Formula & System & Theory & Remark & Result \\
\hline
a-InGaZnO (In:Ga:Zn = 1:1:4) & O atom (bonded to 1 In and 3 Zn; 2.84 Å from the defect) at interstitial H (charge -1; as a hydroxyl; nearest metals Ga at 2.5 Å, Zn at 2.6 Å, Zn at 2.6 Å, In at 2.6 Å and Zn at 2.7 Å) & HSE06 on r2SCAN geometries & such values missed their lab check; a learned potential made the glass; it may ionize in a larger cell; metals trap two of the electrons, and in HSE06 such forms are almost never as stable as charge +1 & quadrupole coupling C_Q of ¹⁷O 1.00 MHz \\
amorphous Ga-Zn oxide (Ga:Zn = 5:1) & O atom (bonded to 2 Ga and 1 Zn; 3.52 Å from the defect) at an O vacancy (charge +2; the missing O was bonded to 2 Ga and 1 Zn; nearest metals Ga at 2.0 Å, Zn at 2.4 Å, Ga at 2.9 Å, Ga at 3.0 Å and Ga at 3.1 Å) & HSE06 on r2SCAN geometries & such values missed their lab check; a learned potential made the glass; includes a lasting rearrangement of the glass & quadrupole coupling C_Q of ¹⁷O 5.57 MHz \\
amorphous ternary oxide containing gallium and zinc in a mole ratio of 1 to 2 & O atom (bonded to 1 Ga and 2 Zn at 1.80 to 1.94 Å) (the higher in coupling of 2 such), sample 2, generated by quenching, no defect introduced & HSE06 on r2SCAN geometries & such values missed their lab check; a learned potential made the glass & quadrupole coupling C_Q of ¹⁷O 5.44 MHz \\
a-InGaZnO (In:Ga:Zn = 2:1:2) & O atom (bonded to 1 In, 1 Ga and 2 Zn; 3.20 Å from the defect) at interstitial H (charge +1; as a hydroxyl; nearest metals In at 2.5 Å, Zn at 2.7 Å, In at 2.8 Å, Ga at 2.9 Å and In at 3.1 Å) & r2SCAN meta-GGA & such values missed their lab check; a learned potential made the glass & quadrupole coupling C_Q of ¹⁷O -2.16 MHz; field-gradient asymmetry η 0.55 \\
InGaZnO4 in the amorphous state & O atom (bonded to 1 In, 1 Ga and 1 Zn; 3.46 Å from the defect) at an O vacancy (charge 0; the missing O was bonded to 2 Ga and 1 Zn; nearest metals Ga at 1.6 Å, Zn at 1.6 Å, Ga at 1.7 Å, Zn at 3.1 Å and In at 3.3 Å) & r2SCAN meta-GGA & such values missed their lab check; a learned potential made the glass & quadrupole coupling C_Q of ¹⁷O 4.19 MHz; field-gradient asymmetry η 0.27 \\
a-InGaZnO (In:Ga:Zn = 4:2:3) & O atom (bonded to 1 In, 1 Ga and 1 Zn; 3.68 Å from the defect) at an O vacancy (charge +2; the missing O was bonded to 2 In and 2 Zn; nearest metals Zn at 2.3 Å, In at 2.5 Å, Zn at 2.6 Å, In at 3.1 Å and In at 3.3 Å) & LAK on r2SCAN geometries & such values missed their lab check; a learned potential made the glass & quadrupole coupling C_Q of ¹⁷O 4.53 MHz \\
a-InGaZnO (In:Ga:Zn = 1:4:1) & O atom (bonded to 3 Ga; 2.96 Å from the defect) at an O vacancy (charge 0; the missing O was bonded to 3 Ga; nearest metals Ga at 1.4 Å, Ga at 1.6 Å, Ga at 2.1 Å, Ga at 2.8 Å and Ga at 3.4 Å) & r2SCAN meta-GGA & such values missed their lab check; a learned potential made the glass & quadrupole coupling C_Q of ¹⁷O 4.98 MHz; field-gradient asymmetry η 0.54 \\
amorphous ternary oxide containing indium and zinc in a mole ratio of 1 to 5 & O atom (bonded to 1 In and 3 Zn; 3.60 Å from the defect) at an O vacancy (charge +2; the missing O was bonded to 2 In and 2 Zn; nearest metals In at 1.8 Å, Zn at 2.2 Å, Zn at 2.5 Å, In at 2.9 Å and Zn at 3.2 Å) & r2SCAN meta-GGA & such values missed their lab check; a learned potential made the glass & quadrupole coupling C_Q of ¹⁷O 2.11 MHz; field-gradient asymmetry η 0.12 \\
amorphous ternary oxide containing indium and zinc in a mole ratio of 1 to 3 & O atom (bonded to 1 In and 3 Zn; to 1 In and 4 Zn without the defect; 3.80 Å from the defect) at interstitial H (charge -1; as H on metal; nearest metals Zn at 1.6 Å, Zn at 1.8 Å, In at 2.2 Å, Zn at 2.6 Å and Zn at 3.4 Å) & r2SCAN meta-GGA & such values missed their lab check; a learned potential made the glass; usually not the lowest form at this charge; includes a lasting rearrangement of the glass & quadrupole coupling C_Q of ¹⁷O 2.92 MHz; field-gradient asymmetry η 0.52 \\
amorphous In-Ga-Zn oxide (In:Ga:Zn = 1:1:2) & O atom (bonded to 1 In, 1 Ga and 2 Zn; to 1 In, 1 Ga and 1 Zn without the defect; 3.31 Å from the defect) at an O vacancy (charge 0; the missing O was bonded to 2 Ga and 1 Zn; nearest metals Ga at 1.6 Å, Ga at 1.6 Å, Zn at 2.4 Å, Zn at 3.2 Å and Zn at 3.6 Å) & LAK on r2SCAN geometries & such values missed their lab check; a learned potential made the glass & quadrupole coupling C_Q of ¹⁷O 3.34 MHz \\
amorphous In-Ga-Zn oxide (In:Ga:Zn = 3:1:2) & O atom (bonded to 3 In; to 3 In and 1 Zn without the defect; 2.29 Å from the defect) at an O vacancy holding two H (charge +2; as one H on metal and a hydroxyl; the missing O was bonded to 2 In and 1 Ga; nearest metals Ga at 1.8 Å, In at 2.2 Å, In at 2.4 Å, Ga at 3.4 Å and Zn at 3.5 Å) & LAK on r2SCAN geometries & such values missed their lab check; a learned potential made the glass & quadrupole coupling C_Q of ¹⁷O 4.80 MHz \\
a-InGaZnO (In:Ga:Zn = 1:2:1) & O atom (bonded to 2 In, 1 Ga and 1 Zn; 3.40 Å from the defect) at interstitial H (charge -1; as a hydroxyl; nearest metals Ga at 2.3 Å, In at 2.5 Å, Ga at 2.6 Å, In at 2.8 Å and Ga at 2.9 Å) & r2SCAN meta-GGA & such values missed their lab check; a learned potential made the glass; it may ionize in a larger cell; metals trap two of the electrons, and in HSE06 such forms are almost never as stable as charge +1; includes a lasting rearrangement of the glass & quadrupole coupling C_Q of ¹⁷O 1.72 MHz; field-gradient asymmetry η 0.39 \\
a-InGaZnO (In:Ga:Zn = 10:1:1) & O atom (bonded to 4 In; 3.37 Å from the defect) at an O vacancy (charge +2; the missing O was bonded to 3 In; nearest metals In at 2.1 Å, In at 2.3 Å, In at 2.5 Å, In at 2.9 Å and In at 3.4 Å) & LAK on r2SCAN geometries & such values missed their lab check; a learned potential made the glass; the sign means little, as η is near 1 & quadrupole coupling C_Q of ¹⁷O 2.16 MHz \\
Ga2O3 in the amorphous state & O atom (bonded to 3 Ga; 2.99 Å from the defect) at interstitial H (charge +1; as a hydroxyl; nearest metals Ga at 2.4 Å, Ga at 2.5 Å, Ga at 2.8 Å, Ga at 3.3 Å and Ga at 3.3 Å) & HSE06 on r2SCAN geometries & such values missed their lab check; a learned potential made the glass; includes a lasting rearrangement of the glass & quadrupole coupling C_Q of ¹⁷O 6.11 MHz \\
amorphous ternary oxide containing indium and gallium in a mole ratio of 1 to 2 & O atom (bonded to 2 In and 2 Ga; 2.81 Å from the defect) at an O vacancy holding one H (charge -1; as H on metal; the missing O was bonded to 1 In and 3 Ga; nearest metals In at 2.0 Å, Ga at 2.1 Å, Ga at 2.2 Å, Ga at 2.4 Å and Ga at 3.2 Å) & LAK on r2SCAN geometries & such values missed their lab check; a learned potential made the glass; metals trap two of the electrons, and in HSE06 such forms are almost never as stable as charge +1 & quadrupole coupling C_Q of ¹⁷O -2.50 MHz \\
a-InGaZnO (In:Ga:Zn = 2:3:1) & O atom (bonded to 1 In, 1 Ga and 1 Zn; 2.84 Å from the defect) at an O vacancy holding one H (charge -1; as H on metal; the missing O was bonded to 2 In, 1 Ga and 1 Zn; nearest metals In at 1.5 Å, In at 1.8 Å, In at 2.6 Å, In at 2.8 Å and Ga at 3.4 Å) & r2SCAN meta-GGA & such values missed their lab check; a learned potential made the glass; metals trap two of the electrons, and in HSE06 such forms are almost never as stable as charge +1 & quadrupole coupling C_Q of ¹⁷O 5.18 MHz; field-gradient asymmetry η 0.47 \\